Simulation summary

* amorphous InGaZnO4 (cooled at 270 K/ps), Ga atom (bonded to 4 O at 1.79 to 1.89 Å) (the higher in coupling of 2 such), defect-free, quenched sample 2: r2SCAN with semicore states (remark: such values missed their lab check; a learned potential made the glass; the sign means little, as η is near 1) NQCC C_Q for Ga-71 25.4 MHz